Task: estimate the PBEsol (partly with r2SCAN force constants) + T-matrix and Boltzmann transport result for the point defect Au_Al in AlN (RTA at 300 K, 1×10^20 uncharged defects per cm³, each with 2 unpaired electrons) (remark: the same calculation in r2SCAN missed its lab check; leaves out scattering by the defect's spin or reorientation; rough, as its electronic state depends on the k-points; sensitive to a small gap between the defect's levels).
Answer: phonon frequency at 50% thermal conductivity accumulation 7.4 THz and mean free path below which phonons carry 50% of the heat 32 nm

Q: What does r2SCAN + T-matrix and Boltzmann transport give for the point defect Mg_C in 3C-SiC (1×10²⁰ defects per cm³ at 300 K, +1 charge state, spin 1/2, Mg relaxed to an interstitial-like position next to its vacated site, excluding scattering by free carriers, within the relaxation time approximation) (remark: this method missed its lab check on dopants that give free carriers; the defect's scattering is probably a little low; leaves out scattering by the defect's spin or reorientation; may not be converged in the phonon mesh; rough, as its electronic state depends on the k-points)?
A: The phonon frequency at 50% thermal conductivity accumulation is 1.7 THz and the mean free path below which phonons carry 50% of the heat is 2900 nm.

Task: estimate the r2SCAN + T-matrix and Boltzmann transport result for B on O's site in MgO (Fm-3m) (neutral, 3 unpaired electrons, 1e20 defects/cm³, 300 K, relaxation-time approximation) (remark: this method missed its lab check; leaves out scattering by the defect's spin or reorientation).
Answer: phonon frequency at 50% thermal conductivity accumulation 5.9 THz and mean free path below which phonons carry 50% of the heat 39 nm

Task: estimate the PBEsol (partly with r2SCAN force constants) + T-matrix and Boltzmann transport result for the point defect Zr_Al in AlSb (BTE-RTA, T = 300 K, q = +1, n_def = 1e20 cm⁻³, carrier-phonon scattering not included) (remark: the same calculation in r2SCAN missed its lab check on dopants that give free carriers; the defect's scattering is probably a little low).
Answer: phonon frequency at 50% thermal conductivity accumulation 1.1 THz and mean free path below which phonons carry 50% of the heat 170 nm